DFT results

Formula  Space group  Functional  Shear modulus [GPa]  Young's modulus [GPa]  Poisson ratio  Density [g/cm³]  Hydrostatic bulk modulus [GPa]  Universal anisotropy index
ScNi<sub>4</sub>Zn  F-43m, no. 216  r²SCAN  75.3  197  0.31  7.66  168  0.15
BaEr<sub>2</sub>NiO<sub>5</sub>  Immm, no. 71  r2SCAN+U  80.8  206  0.27  8.43  151  0.62
Ba2Mg15Zn2  R-3m  r²SCAN  21.2  52.4  0.24  2.64  33.2  0.18
YIrPtGe<sub>2</sub>  P4/nmm, no. 129  r²SCAN  51.7  140  0.35  11.5  160  0.41
Mn<sub>2</sub>TiS<sub>4</sub>  C2/m, no. 12  r²SCAN  34.0  87.9  0.29  3.77  69.7  0.98
Rb2ZrF6  P-3m1  r²SCAN  14.9  38.0  0.27  4.04  27.9  0.13
shandite-type Ni<sub>3</sub>In<sub>2</sub>Se<sub>2</sub>  -  r²SCAN  34.7  91.1  0.31  7.80  80.2  1.0
Ti4AgBi  Cmmm  r²SCAN  42.6  113  0.32  7.60  104  3.9